Computed values

crystal	symmetry	case	functional	remark	result
a parallel bilayer of WSe2 sliding from AbA BcB to AbA CaC stacking	-	at +2% biaxial strain, sites lettered from the bottom, anions in capitals	DFT (LDA)	not checked against measurements	energy of a shear domain wall (Frenkel-Kontorova model) 1.026 eV/nm; energy of a tensile domain wall (Frenkel-Kontorova model) 1.604 eV/nm; width of a tensile domain wall (Frenkel-Kontorova model) 5.52 nm
bare Ru(0001)	-	tetrakis(tert-butoxo)hafnium adsorbed on a full inhibitor layer of (dimethylamino)trimethylsilane (bound by SiMe3(NMe2) → SiC5H14N* + ½ H2; 1.9 per nm²), less one molecule per cell,, 1.57 nm² cell	transition-state theory on r2SCAN+rVV10	not checked against measurements; the inhibitors move aside, over an unknown barrier; with estimated vibrations	Arrhenius activation energy of molecular desorption (250 °C) 1.13 eV; log10 of the prefactor of molecular desorption in s⁻¹ (250 °C) 20.8; log10 of the rate constant of molecular desorption in s⁻¹ (150 °C) 7.4; log10 of the rate constant of molecular desorption in s⁻¹ (250 °C) 10.0; log10 of the rate constant of molecular desorption in s⁻¹ (350 °C) 11.7
the gas-phase reaction AlMe2(NMe2) → AlHMe2 + MeN=CH2	-	-	ωB97M-V//PBE0-D3(BJ)	not checked against measurements	reaction enthalpy at 298 K 188.7 kJ/mol; Gibbs energy of reaction at 298 K and 1 bar 137 kJ/mol; Gibbs energy of reaction at 500 K and 1 bar 102 kJ/mol; Gibbs energy of reaction at 700 K and 1 bar 67 kJ/mol
amorphous multicomponent oxide with In, Ga and Zn cations in a mole ratio of 4:2:3	-	O atom (bonded to 2 In, 1 Ga and 1 Zn at 1.89 to 2.32 Å), defect-free quenched configuration #2	DFT-r2SCAN	such values missed their lab check; a learned potential made the glass	quadrupole coupling C_Q of ¹⁷O -3.45 MHz; field-gradient asymmetry η 0.50
an O vacancy near the interface of amorphous Al2O3 on amorphous SiO2	-	1.2 Å into the amorphous Al2O3 from interface 1	DFT-HSE06	one site in one model; a metastable level; a nearby site is lower; a lower state of another sort isn't counted; includes a wider rearrangement of the stack; a lower structure may be missing; this method missed its lab check	transition level above valence band of amorphous Al2O3 (+2/+1) 3.81 eV
substitutional P at the Ir site of the Σ5 (310)[001] symmetric tilt grain boundary in CsCl-type IrAl	-	A = 0.85 nm² per solute	RPBE	not checked against measurements; the solute relaxes over 1 Å off that site	segregation energy from a substitutional site in bulk IrAl (negative if bound) (most stable site) -1.91 eV
gaseous AlCl3(thf)⁻	-	doublet, in loosely held pieces, anion of: trichloro(tetrahydrofuran)aluminium	ωB97X-D3(BJ)	the ion is at best metastable	zero-point energy 3.347 eV
a-SiO2 with OH coverage of 4.1 nm⁻²	-	Ga atom (bonded to 3 O of the surface) of the adsorbed product of the step O-H* + (O)2GaEt* → (O)3Ga* + C2H6 (earlier: GaEt3 binds at O-H and loses Et as C2H6, then the grafted group loses Et as C2H6 to another O-H), surface concentration Γ = 0.69 nm⁻²	HSE06 ΔSCF on r2SCAN+rVV10 geometries	its lab check passed, but had no case like this; one small patch, and a learned potential made the glass; the surface is metastable, as it has a lower form; its calibration, in a metal, may not carry over; the product may have lower forms	core-level Ga 2p3/2 binding energy (from the vacuum level of the adsorbate-free surface, calibrated to one measured line) 1125.42 eV
dysprosia (Dy2O3)	Ia-3	substitutional chlorine impurity at the oxygen site	DD-RSH-CAM	a lower state may be missing; a further charge may be stable; this method missed its lab check	highest stable charge 1 e; lowest stable charge -1 e
gaseous Ru(OMe)2	-	name: dimethoxoruthenium	ωB97M-V//ωB97X-D3(BJ)	-	ground-state spin multiplicity 5
gas-phase dissociative electron attachment e⁻ + Rh(allyl)2 → Rh(allyl) + allyl⁻	-	-	PBE0-D3(BJ)//ωB97X-D3(BJ)	not checked against measurements	thermochemical threshold energy at 0 K 2.14 eV
amorphous multicomponent oxide with In, Ga and Zn cations in a mole ratio of 2:2:1	-	O atom (neighbours In at 2.09 Å (which has 6 O), In at 2.14 Å (6 O), In at 2.15 Å (5 O), Zn at 2.15 Å (5 O)), defect-free quenched configuration #2, spectral broadening 1 eV, measured ZnO peak used as the energy calibration standard	r2SCAN with half a core hole	such values missed their lab check; a learned potential made the glass	onset of the O K-edge absorption (where the cross-section reaches 0.25 Mb) 531.69 eV; centroid of the O K-edge absorption (over 528 to 548 eV) 538.44 eV; peak energy of the O K-edge absorption (1st of 2 peaks) 533.7 eV; peak energy of the O K-edge absorption (2nd of 2 peaks) 539.4 eV
cyclo[CH2CH2CHCHCH] adsorbed on Al-terminated γ-TiAl(110)	-	-	rev-vdW-DF2	-	net Bader charge on the adsorbate -0.82 e; work function change on adsorption (one adsorbate per 1.37 nm²) -0.25 eV; highest harmonic wavenumber of the adsorbate 3081 cm-1
HfZrO4	P21	P on Hf's site, an ordered alloy, in the growth that favours it most, with chemical potentials relative to the elements of 0 eV for P and -4.33 eV for Hf	r2SCAN with HSE06 band edges	not checked against measurements	formation energy with Fermi level at valence band top (charge +1) -0.29 eV; formation energy with Fermi level at valence band top (charge 0) 3.29 eV; formation energy with Fermi level at valence band top (charge -1) 6.26 eV; formation energy with Fermi level in mid gap 2.56 eV
aqueous cleavage of the Si-N bond of SiH2(NH2)-NHSiH3 (a cluster model of hydrogen-rich nitride or polysilazane) by F⁻	-	microsolvated by 3 extra waters, 1 mol/L etchant, associative route	B3LYP-D4/C-PCM	this method missed its lab check; ωB97M-V's Si-N barriers are far below those from measured etch rates	Gibbs energy rise at 25 °C (between the two points that set ωB97M-V's barrier) 89.6 kJ/mol
the gas-phase reaction Al(N(CH3)2)2(acac) → Al(CH3C(O)CHC(CH2)O)(N(CH3)2) + HN(CH3)2	-	acac: acetylacetonate	CCSD(T)//PBE0-D3(BJ)	not checked against measurements	reaction enthalpy at 298 K 166.4 kJ/mol
amorphous multicomponent oxide with In, Ga and Zn cations in a mole ratio of 10:1:1	-	O atom (bonded to 3 In and 1 Zn at 2.02 to 2.19 Å), defect-free quenched configuration #4	r2SCAN with semicore states	such values missed their lab check; a learned potential made the glass	quadrupole coupling C_Q of ¹⁷O -2.46 MHz
amorphous Al2O3 with 7.2×10¹⁴ OH/cm²	-	reaction O-H* + MoO2Cl2 → O-MoO2Cl* + HCl at a full inhibitor layer of pivalic acid (bound by tBuCOOH + OH* → C5H9O2* + H2O; 3.6 per nm²), less one molecule per cell,, 1.11 nm² supercell	r2SCAN+rVV10	not checked against measurements; one patch of a glass that a learned potential made; the slab has a lower form	reaction energy (from the separated reactants to the separated products) -0.23 eV
Cu_Pt in free-standing monolayer 1T-PtSe2	-	-	rev-vdW-DF2	-	most stable charge with Fermi level in mid gap 0.00 e
reconstructed hydroxylated hexagonal La2O3(0001) with OH groups after adsorption of 6.7 HCl/nm²	-	1.20 nm² surface cell	r2SCAN+rVV10	a rebuilt layer, which a real surface needn't reach	highest occupied level of the slab's upper half (relative to vacuum) -6.82 eV; lowest unoccupied level of the slab's upper half (relative to vacuum) -2.36 eV
a-InGaZnO4 obtained at a quenching rate of 270 K ps⁻¹	-	In atom (bonded to 6 O at 2.07 to 2.32 Å), defect-free quenched configuration #2	HSE06 on r2SCAN geometries	such values missed their lab check, which had only other elements; a learned potential made the glass; the sign means little, as η is near 1	quadrupole coupling C_Q of ¹¹⁵In 291 MHz
adsorbate-free Ir(111)	-	O atom (bonded to C; one of 4 alike) of intact adsorbed W(CO)6, surface concentration Γ = 0.98 nm⁻²	r2SCAN ΔSCF on r2SCAN+rVV10 geometries	its lab check passed, but had no case like this; at best metastable, as a reacted form is lower	core-level O 1s binding energy (from the Fermi level, calibrated to one measured line) 532.38 eV
initially bare RuAl(110), after adsorbing 4.0 H per nm²	-	reaction H(g) → H(surface), 1.00 nm² cell	RPBE//r2SCAN+rVV10	r2SCAN+rVV10 missed its lab check; r2SCAN+rVV10's magnetism here may be an artefact	mean reaction energy (from zero up to this coverage) -2.84 eV
gas-phase reaction Sc(NMe2)3 + NH3 → Sc(NH2)(NMe2)2 + HNMe2	-	-	r2SCAN-D4//PBE0-D3(BJ)	not checked against measurements	reaction enthalpy at 298 K -0.6 kJ/mol
third intermediate in the aqueous cleavage of the Si-O bond of SiF3-OPO(OH)2 (a cluster model of phosphosilicate glass) by F⁻	-	3 further explicit waters, etchant at 1 mol/L, associative path; at this point: adduct	B3LYP-D4/C-PCM	-	Si-O distance (bond to the leaving group) 1.833 Å
aqueous [Ga(OH)3(NH2)]⁻ → [GaF(OH)3]⁻ conversion by HF with release of NH3	-	un-ionized molecules at 1 M in pure water, without explicit solvation	r2SCAN-D4/SMD//B3LYP-D4	checked against only a few measurements; the continuum hydrates HF too weakly; continuum solvation is poor at so high a charge	Gibbs energy of reaction at 25 °C -105.8 kJ/mol
β-Si3N4(0001) covered with NH2 (6.0 nm⁻²) and NH (6.0 nm⁻²)	-	band of the antisymmetric C-H stretch of CH3 bonded to N (the lower in wavenumber of 2 such; 2 modes per cell) at the reacting site after the step N-H* + Hf(NEtMe)4 → N-Hf(NEtMe)3* + HNEtMe, cell area 1.5 nm²	r2SCAN+rVV10	such values missed their lab check in r2SCAN+rVV10; the product may have lower forms	harmonic wavenumber (intensity-weighted mean) 2956 cm-1; anharmonic wavenumber (Morse estimate) 2823 cm-1; harmonic wavenumber with D in place of H 2185 cm-1
clean InP(110) slab	-	Cl atom (in Cl3Hf; bonded to Hf; Cl-Hf 2.34 Å; one of 2 alike) of the adsorbed product of the step HfCl4 → HfCl3* + Cl*, surface concentration Γ = 0.68 nm⁻²	PBEsol ΔSCF on r2SCAN+rVV10 geometries	not checked against measurements; the product may have lower forms	core-level Cl 2p3/2 binding-energy shift (relative to Cl bonded to Hf in gaseous HfCl4) -1.37 eV
transition state for gas-phase oxidative addition of SiH2Cl2 to IrCl(CO)2 to give Ir(SiH2Cl)Cl2(CO)2	-	reaction path with spin multiplicity 1	ωB97X-D3(BJ)	-	magnitude of the imaginary frequency 84 cm-1; total Hirshfeld charge on the first reactant's atoms 0.00 e
Mo/Fe(100) (single adatom)	-	-	r2SCAN+rVV10	this method missed its lab check on metal adatoms	adsorption energy from the free atom (negative if bound) -3.667 eV
gaseous Co(O)H	-	name: hydridooxocobalt	PBE0-D3(BJ)//ωB97X-D3(BJ)	not checked against measurements	vertical ionization energy 10.75 eV; adiabatic ionization energy (the cation is rearranged) 6.54 eV; vertical electron affinity 2.17 eV; adiabatic electron affinity 2.18 eV; anion vertical detachment energy 2.24 eV
gallium(III) arsenide (GaAs)	F-43m	tensile axis [100], superimposed isotropic tension held at 2 GPa, remaining stresses relaxed, with the hydrostatically expanded crystal as the stress and strain reference	DFT-r2SCAN	-	volume change (at 30% tensile strain) 19.9 %; volume change (at 32.5% tensile strain) 21.6 %; volume change (at 35% tensile strain) 22.8 %; volume change (at 37.5% tensile strain) 22.8 %